Computed values

- α-cristobalite SiO$_{2}$(101) surface with a single-silanol density of 4.9 nm⁻², reaction O-SiH2(NEt2)* → O-SiH2(NHEt)* + CH2=CH2 (alkene elimination; following O-H* + SiH2(NEt2)2 → O-SiH2(NEt2)* + HNEt2; the grafted Si is bonded to one O of the surface), 1.63 nm² cell: RPBE//r2SCAN+rVV10 (remark: not checked against measurements) activation energy 2.03 eV, reverse activation barrier measured from the adsorbed final state 1.39 eV